DFT results

## LaY2NbO7 (No. 63)
GGA-PBEsol results
remark: doubtful: it includes the strain energy of another functional's geometry
mixing energy relative to La3NbO7 and Y3NbO7 in the Cmcm structure: -30.23 meV atom⁻¹